ScPt2Al4 (space group Pnma) was studied in r²SCAN, where its DOS at the Fermi level equals 0.44 per eV per atom.